{"compound": "WCoNiRu", "space_group": "Pmmm", "method": "r2SCAN + SOC", "magnetocrystalline anisotropy coefficient [MJ/m³]": 0.25, "magnetic anisotropy energy (MAE) [meV per magnetic atom]": 0.078}
{"compound": "hcp Pd", "space_group": "P63/mmc", "method": "r2SCAN + SOC", "magnetocrystalline anisotropy coefficient [MJ/m³]": -3.49, "magnetic anisotropy energy (MAE) [meV per magnetic atom]": -0.33}
{"compound": "La2Ni16Zn", "space_group": "#160", "method": "r2SCAN + SOC", "magnetocrystalline anisotropy coefficient [MJ/m³]": 1.14, "magnetic anisotropy energy (MAE) [meV per magnetic atom]": 0.11, "magnetocrystalline anisotropy field μ₀H_A [T]": 8.5, "magnetic hardness parameter κ": 3.55, "theoretical maximum energy product [kJ/m³]": 23}
{"compound": "Ni15Zn4Sn", "space_group": "P4/mmm", "method": "r2SCAN + SOC", "magnetocrystalline anisotropy coefficient [MJ/m³]": 0.30, "magnetic anisotropy energy (MAE) [meV per magnetic atom]": 0.030, "magnetocrystalline anisotropy field μ₀H_A [T]": 2.3, "magnetic hardness parameter κ": 1.87, "theoretical maximum energy product [kJ/m³]": 21}
{"compound": "CmPo2O5Br", "space_group": "#139", "method": "r2SCAN + SOC", "magnetocrystalline anisotropy coefficient [MJ/m³]": -0.63, "magnetic anisotropy energy (MAE) [meV per magnetic atom]": -0.58}
{"compound": "Hf3VS8", "space_group": "#12", "method": "r2SCAN + SOC", "magnetocrystalline anisotropy coefficient [MJ/m³]": 0.075, "magnetic anisotropy energy (MAE) [meV per magnetic atom]": 0.12}
{"compound": "Co5Al", "space_group": "Cmmm", "method": "r2SCAN + SOC", "magnetocrystalline anisotropy coefficient [MJ/m³]": 0.42, "magnetic anisotropy energy (MAE) [meV per magnetic atom]": 0.035, "magnetocrystalline anisotropy field μ₀H_A [T]": 0.74, "magnetic hardness parameter κ": 0.51, "theoretical maximum energy product [kJ/m³]": 400}
{"compound": "RbCrMo2O8", "space_group": "P-3m1", "method": "r2SCAN + SOC", "magnetocrystalline anisotropy coefficient [MJ/m³]": 0.080, "magnetic anisotropy energy (MAE) [meV per magnetic atom]": 0.10}